Calculations on a substitutional Li impurity at the Al site adjacent to a substitutional Sc impurity at the Al site in 2H-aluminum nitride (charge 0, spin 1, about Cs symmetry, nucleus: Al with 4 N at 1.87 to 1.88 Å, 1.88 Å from the atom with the most spin, mean of 2 alike) with r2SCAN on HSE06 geometries yield a ²⁷Al nuclear quadrupole coupling constant (NQCC) of 2.83 MHz and a Voronoi spin population of the atom of -0.005 electrons.
Calculations on Mn on Al's site in alpha-Al2O3 (space group R-3c) (charge +1, spin 3/2, about C3 symmetry, nucleus: Al with 6 O at 1.83 to 2.02 Å, 2.66 Å from the atom with the most spin) with r2SCAN on HSE06 geometries yield a ²⁷Al nuclear quadrupole coupling constant (NQCC) of 4.47 MHz and a Voronoi spin population of the atom of 0.002 electrons.